DFT results

When adsorbed cyclo-CH(Si)CHCHCHCH on the Si-terminated (210) surface of TiSi (indexed with b < c < a) is calculated with RPBE//rev-vdW-DF2 (remark: the same calculation in rev-vdW-DF2 missed its lab check), the formation energy E_f with respect to gaseous SiH₄, CH₄ and H₂ is 6.95 eV. When trigonal Ti₃O (P312) (r2SCAN structure) is calculated with LAK + Boltzmann transport with a constant mean free path (remark: the same calculation in r2SCAN missed its lab check; a component's sign depends on the scattering that is assumed), the ordinary RH at 295 K (H ∥ a, low-field limit, negative if electron-like) is -2.16 ×10⁻¹⁰ m³/C, the ordinary Hall coefficient R0 in the low-field limit (T = 295 K, H ∥ c, negative for electrons) is -1.48 ×10⁻¹⁰ m³/C and the orientation-averaged normal Hall coefficient at 295 K (low field, negative for n-type conduction) is -1.93 ×10⁻¹⁰ m³/C. We ran transition-state theory on optB88-vdW//r²SCAN+rVV10 on the reaction MoCl5 → MoCl4* + Cl* at a full inhibitor layer of pyrrole (bound by pyrrole → C4H4N* + ½ H2; 4.7 per nm²) on clean W(110) surface (1.48 nm² cell, gas at 10 Pa) (remark: not checked against measurements; each molecule is taken to wait as the bound ion; from a constrained structure, not a true saddle; the adsorbed precursor is ionized, so this holds only at about one per cell; the top may be a constrained point on the way into the layer; with estimated vibrations) and found that its log10 of the rate constant from the adsorbed state in s⁻¹ at 400 °C is -0.8. We ran LAK on r²SCAN geometries on an O atom (bonded to 3 In and 1 Ga at 1.90 to 2.35 Å) in amorphous In-Ga oxide (In:Ga = 3:1) (defect-free, quenched sample 3) (remark: such values missed their lab check; a learned potential made the glass) and found that its ¹⁷O quadrupolar coupling constant C_Q is -2.98 MHz. When tetrakis(tert-butoxo)hafnium adsorbed on a full inhibitor layer of trimethoxy(propyl)silane (bound by Si(nPr)(OMe)3 → SiC6H15O3* + ½ H2; 1.9 per nm²) on clean Ru(0001) surface (1.57 nm² cell) is calculated with rev-vdW-DF2//r²SCAN+rVV10 (remark: not checked against measurements), the adsorption energy of the intact molecule, negative when bound is -0.83 eV. When the H-loss channel forming PH₂PH⁻ in DEA to gaseous P₂H₄ (parent molecule: diphosphane) is calculated with CCSD(T)//ωB97X-D3(BJ) (remark: not checked against measurements), the thermodynamic threshold energy at 0 K is 1.74 eV. When the gas-phase dissociative electron attachment e⁻ + GeMe3(Me-amd) → GeMe2(Me-amd) + CH3⁻ (Me-amd: N,N'-dimethylacetamidinato) is calculated with r²SCAN-D4//ωB97X-D3(BJ) (remark: not checked against measurements), the thermodynamic threshold energy at 0 K is 3.23 eV. We ran r²SCAN+rVV10 on a substrate-free HfO₂ film 5 cation layers thick, cut parallel to the (101) plane of the tetragonal P42/nmc crystal (indexed on a 3.6 × 3.6 × 5.2 Å cell, with 1 HCl taken up on each face per 45 Å² cell) (remark: not checked against measurements; sensitive to the arrangement of H; the k-mesh can miss a band edge) and found that its electron affinity from the bulk CBM, averaged over both surfaces is 2.96 eV. We ran rev-vdW-DF2 on the CH₃C(C)CH adsorbate on Rh(111) (remark: this method missed its lab check) and found that its ΔE_form (ref. CH₄(g) and H₂(g)) is 3.43 eV. We ran ωB97X-D3(BJ) on the ligand-exchange pathway from HfI₄ + Al(CH₃)₂Cl to HfClI₃ + Al(CH₃)₂I in the gas phase and found that its Hf–I bond distance (reacting bond, first reactant) is 2.64 Å, its MBO(Hf–I) for the reacting bond in the first reactant is 1.26, its first reactant's Hirshfeld charge on hafnium is 0.39 e, its reacting Al-Cl bond distance in reactant 2 is 2.11 Å, its Al–Cl Mayer bond order in the second reactant (reacting bond) is 1.14 and its Hirshfeld (stockholder) charge of aluminum in the second reactant is 0.58 e. When SiCl₃N(CH₃)₂* -> SiCl₂N(CH₃)₂* + Cl* on IrSi(011) with Si termination, in the b < a < c setting is calculated with harmonic transition-state theory on RPBE//rev-vdW-DF2 (remark: the reactant is unbound in this method, so this means little), the log10 of the forward rate coefficient in s⁻¹ at 200 °C is 7.0, the log10 of the forward rate coefficient in s⁻¹ at 300 °C is 7.9 and the log10 of the forward rate coefficient in s⁻¹ at 400 °C is 8.6. We ran r²SCAN+rVV10 on a C atom (bonded to 3 H and C; one of 3 alike) of gaseous tris(methylcyclopentadienyl)yttrium (Y(MeCp)3) (isolated molecule) and found that its C–H bond length is 1.09 Å and its carbon–carbon bond length is 1.50 Å.